Calculated properties

Formula	Space group	Theory	Conduction band edge spin splitting (HSE06+G0W0 with SOC) [eV]	G0W0(HSE06) quasiparticle gap including SOC [eV]	Energy of the lowest unoccupied d state above the CBM (G0W0 on HSE06, with SOC) [eV]
NiSiO<sub>3</sub> (nickel metasilicate)	C2/c	spin-polarised G₀W₀@HSE06 (with r²SCAN+U's spin-orbit coupling added)	0.00	6.68	0.00